At the DFT-r2SCAN level, Mn2Pu3N6 in I4/mmm shows a ΔE$_{f}$ of -1.20 eV atom⁻¹. According to r2SCAN+rVV10, Ag3HfBr8 in C222 has a magnetization of 0.011 T and a spin polarisation at the Fermi level of -37 %. At the r2SCAN+U+rVV10 level, Cl$_{6}$FeK$_{2}$Na in Fm$\bar{3}$m shows a ΔE$_{f}$ of -1.75 eV atom⁻¹. According to r2SCAN+rVV10, CuPaTe$_{4}$Tl in P2$_{1}$/m has a ⟨V$_{Bader}$⟩(Tl) of 30.5 Å^3, a ⟨V$_{Bader}$⟩(Cu) of 14.8 Å^3, a ⟨V$_{Bader}$⟩(Pa) of 21.9 Å^3 and a ⟨V$_{Bader}$⟩(Te) of 35.3 Å^3.